Simulation summary

rutile TiO2 with 1 Ga for Ti and 1 interstitial H in 8 formula units (lowest arrangement found, stress-free, space group P1, the ideal rutile cell's axes a ≤ b) was studied in PBEsol on r2SCAN+rVV10 geometries (remark: not checked against measurements), where its mean Born effective charge of O along a equals -2.81 e, its mean Born effective charge of O along b equals -2.87 e, its mean Born effective charge of O along c equals -3.35 e, its mean Born effective charge of H along a equals 0.76 e, its mean Born effective charge of H along b equals 0.58 e and its mean Born effective charge of H along c equals 0.44 e.
Within PBEsol on r2SCAN+rVV10 geometries, anatase TiO2 with 2 La for Ti and 2 interstitial H in 8 formula units (lowest arrangement found, stress-free, space group P-1, the ideal anatase cell's axes a ≤ b) (remark: not checked against measurements; the anatase cell is partly reconstructed) is found to have a mean Born effective charge of O along a of -2.83 e, a mean Born effective charge of O along b of -2.62 e, a mean Born effective charge of O along c of -2.38 e, a mean Born effective charge of H along a of 0.55 e, a mean Born effective charge of H along b of 0.45 e and a mean Born effective charge of H along c of 0.31 e.
Within PBEsol on r2SCAN+rVV10 geometries, perovskite LaScO3 ((110) film at 0% biaxial strain, space group P-1, pseudocubic axes a ≤ b) (remark: not checked against measurements) is found to have a mean Born effective charge of O along a of -2.67 e, a mean Born effective charge of O along b of -2.79 e and a mean Born effective charge of O along c of -2.79 e.
Ruddlesden-Popper Sr2TiO4 ((001) film at -3% biaxial strain, space group Cmce, the ideal Ruddlesden-Popper cell's axes a ≤ b) was studied in PBEsol on r2SCAN+rVV10 geometries (remark: not checked against measurements), where its mean Born effective charge of O along a equals -3.04 e, its mean Born effective charge of O along b equals -3.04 e and its mean Born effective charge of O along c equals -2.54 e.
rutile-phase TiO₂ containing 2 Al in place of Ti and 1 vacant O site per 16 formula units (lowest arrangement found, (101) film at 0% biaxial strain, space group Fmm2, the ideal rutile cell's axes) was studied in PBEsol on r2SCAN+rVV10 geometries (remark: not checked against measurements; functionals give different space groups; for one orientation of the dopants), where its mean Born effective charge of O along a equals -2.73 e, its mean Born effective charge of O along b equals -2.73 e and its mean Born effective charge of O along c equals -3.44 e.
perovskite CaZrO3 (stress-free, space group Pnma, pseudocubic axes a ≤ b ≤ c) was studied in PBEsol on r2SCAN+rVV10 geometries (remark: not checked against measurements), where its mean Born effective charge of O along a equals -2.70 e, its mean Born effective charge of O along b equals -2.77 e and its mean Born effective charge of O along c equals -2.77 e.
Within PBEsol on r2SCAN+rVV10 geometries, a (100)-oriented anatase TiO₂/HfO₂ superlattice (1 and 1 cation planes in turn, stress-free, space group P21/m, the ideal anatase cell's axes) (remark: not checked against measurements) is found to have a mean Born effective charge of O along a of -2.74 e, a mean Born effective charge of O along b of -2.83 e and a mean Born effective charge of O along c of -2.59 e.
rutile-phase TiO₂ with 1 substitutional Zr on the Ti sublattice per 8-formula-unit supercell (pseudomorphic (110) layer on RuO₂, SG P1, ideal rutile axes a ≤ b) was studied in PBEsol on r2SCAN+rVV10 geometries (remark: not checked against measurements; functionals give different space groups; for one orientation of the dopants), where its mean Born effective charge of O along a equals -3.15 e, its mean Born effective charge of O along b equals -3.14 e and its mean Born effective charge of O along c equals -3.62 e.
Within PBEsol on r2SCAN+rVV10 geometries, anatase TiO2 with 1 Mg for Ti and 1 interstitial Mg in 16 formula units (lowest arrangement found, stress-free, space group Pmm2, the ideal anatase cell's axes a ≤ b) (remark: not checked against measurements) is found to have a mean Born effective charge of O along a of -3.14 e, a mean Born effective charge of O along b of -3.06 e and a mean Born effective charge of O along c of -2.74 e.
Within PBEsol, Ba-doped anatase TiO₂ with 2 Ba substituting for Ti and 2 oxygen vacancies per 8 formula units (space group P1̄, lowest-energy configuration sampled, fully relaxed at zero pressure, a ≤ b in the parent anatase frame) (remark: not checked against measurements; the anatase cell is probably only metastable) is found to have a mean Born effective charge of O along a of -2.57 e, a mean Born effective charge of O along b of -2.23 e and a mean Born effective charge of O along c of -2.60 e.
perovskite-structured SrHfO₃ (biaxially strained (111) film, ε = +2%, space group P21/c, pseudo-cubic frame with a ≤ b ≤ c) was studied in PBEsol on r2SCAN+rVV10 geometries (remark: not checked against measurements), where its mean Born effective charge of O along a equals -2.75 e, its mean Born effective charge of O along b equals -2.75 e and its mean Born effective charge of O along c equals -2.74 e.
rock-salt MgO with 5 Be for Mg in 16 formula units (lowest arrangement found, stress-free, space group P1, pseudocubic axes a ≤ b ≤ c) was studied in PBEsol on r2SCAN+rVV10 geometries (remark: not checked against measurements; the rock-salt cell is probably only metastable), where its mean Born effective charge of O along a equals -1.94 e, its mean Born effective charge of O along b equals -1.94 e and its mean Born effective charge of O along c equals -1.93 e.